{"compound": "orthorhombic In3SbTe2", "space_group": "Immm", "method": "r2SCAN+rVV10", "electric field gradient V_zz at Sb [×10²¹ V/m²]": -3.04, "Sb quadrupolar asymmetry parameter η_Q": 0.86, "Sb NQCC (absolute value) [MHz]": 39.9, "highest Sb NQR frequency [MHz]": 10.8}
{"compound": "LaP", "space_group": "P63/mmc", "method": "r2SCAN+rVV10", "electric field gradient V_zz at La [×10²¹ V/m²]": -8.41, "La quadrupolar asymmetry parameter η_Q": 0.00, "La NQCC (absolute value) [MHz]": 41.9, "highest La NQR frequency [MHz]": 8.98, "electric field gradient V_zz at P [×10²¹ V/m²]": 0.94, "P quadrupolar asymmetry parameter η_Q": 0.00}
{"compound": "monoclinic MnNiO2F2", "space_group": "P2/c", "method": "r2SCAN+U", "electric field gradient V_zz at F [×10²¹ V/m²]": -9.85, "F quadrupolar asymmetry parameter η_Q": 0.89}
{"compound": "triclinic ZnH2F14As2", "space_group": "P-1", "method": "r2SCAN+rVV10", "electric field gradient V_zz at Zn [×10²¹ V/m²]": -2.36, "Zn quadrupolar asymmetry parameter η_Q": 0.62, "Zn NQCC (absolute value) [MHz]": 6.98, "highest Zn NQR frequency [MHz]": 1.97, "electric field gradient V_zz at As [×10²¹ V/m²]": 2.92, "As quadrupolar asymmetry parameter η_Q": 0.62}
{"compound": "monoclinic CuNa3F7", "space_group": "Cm", "method": "DFT (r2SCAN)", "electric field gradient V_zz at Cu [×10²¹ V/m²]": -1.04, "Cu quadrupolar asymmetry parameter η_Q": 0.36, "Cu NQCC (absolute value) [MHz]": 5.53, "highest Cu NQR frequency [MHz]": 2.83}
{"compound": "rhombohedral Pt3Sc4Ge", "space_group": "R-3m", "method": "DFT (r2SCAN)", "electric field gradient V_zz at Ge [×10²¹ V/m²]": -2.10, "Ge quadrupolar asymmetry parameter η_Q": 0.00, "Ge NQCC (absolute value) [MHz]": 9.94, "highest Ge NQR frequency [MHz]": 1.66}
{"compound": "cubic TiHfBa2O6", "space_group": "Fm-3m", "method": "DFT (r2SCAN)", "electric field gradient V_zz at Ba [×10²¹ V/m²]": 0.00, "electric field gradient V_zz at Hf [×10²¹ V/m²]": 0.00, "electric field gradient V_zz at Ti [×10²¹ V/m²]": 0.00, "electric field gradient V_zz at O [×10²¹ V/m²]": 1.43, "O quadrupolar asymmetry parameter η_Q": 0.00, "O NQCC (absolute value) [MHz]": 0.888}
{"compound": "rhombohedral Ga2MgSe2S2", "space_group": "R-3m", "method": "r2SCAN+rVV10", "electric field gradient V_zz at Mg [×10²¹ V/m²]": 0.101, "Mg quadrupolar asymmetry parameter η_Q": 0.00, "Mg NQCC (absolute value) [MHz]": 0.485, "highest Mg NQR frequency [MHz]": 0.146, "electric field gradient V_zz at Ga [×10²¹ V/m²]": -7.55, "Ga quadrupolar asymmetry parameter η_Q": 0.00}
{"compound": "monoclinic CuFrSb2S4", "space_group": "C2/c", "method": "r2SCAN+rVV10", "electric field gradient V_zz at Fr [×10²¹ V/m²]": -6.60, "Fr quadrupolar asymmetry parameter η_Q": 0.74, "electric field gradient V_zz at Cu [×10²¹ V/m²]": -4.11, "Cu quadrupolar asymmetry parameter η_Q": 0.46, "Cu NQCC (absolute value) [MHz]": 21.9, "highest Cu NQR frequency [MHz]": 11.3}
{"compound": "orthorhombic TaZrMg", "space_group": "Cmme", "method": "DFT (r2SCAN)", "electric field gradient V_zz at Mg [×10²¹ V/m²]": -0.74, "Mg quadrupolar asymmetry parameter η_Q": 0.52, "Mg NQCC (absolute value) [MHz]": 3.55, "highest Mg NQR frequency [MHz]": 1.02, "electric field gradient V_zz at Zr [×10²¹ V/m²]": 6.26, "Zr quadrupolar asymmetry parameter η_Q": 0.39}
{"compound": "trigonal InZn2Au2Ba", "space_group": "P-3m1", "method": "DFT (r2SCAN)", "electric field gradient V_zz at Ba [×10²¹ V/m²]": -8.90, "Ba quadrupolar asymmetry parameter η_Q": 0.00, "Ba NQCC (absolute value) [MHz]": 50.8, "highest Ba NQR frequency [MHz]": 25.4, "electric field gradient V_zz at Zn [×10²¹ V/m²]": 5.86, "Zn quadrupolar asymmetry parameter η_Q": 0.00}
{"compound": "orthorhombic C13H12ClCuN9S", "space_group": "Cmc21", "method": "r2SCAN+rVV10", "electric field gradient V_zz at Cu [×10²¹ V/m²]": -16.2, "Cu quadrupolar asymmetry parameter η_Q": 0.04, "Cu NQCC (absolute value) [MHz]": 86.4, "highest Cu NQR frequency [MHz]": 43.2, "electric field gradient V_zz at S [×10²¹ V/m²]": 21.5, "S quadrupolar asymmetry parameter η_Q": 0.03}